First-principles data

When Cd2HF3 in Pn-3m, no. 224 is calculated with PET-MAD-S 1.6 (machine-learned potential) (remark: doubtful: the cell and its end members may not have kept one structure), the excess enthalpy over a mechanical mixture of Fm-3m CdF2 and Fm-3m CdH2 is 30.32 meV atom⁻¹.
We ran DFT (PBEsol) on a neutral P vacancy (V_P) (site 5 of 6) in InAl5P6 in P3m1, no. 156 (48-atom cell) (remark: doubtful: the moment doesn't fit the electron count, so bands are partly filled on this k-mesh) and found that its total spin magnetic moment of the cell is 0.540 μB and its largest local magnetic moment (spin contribution) is 0.030 μB.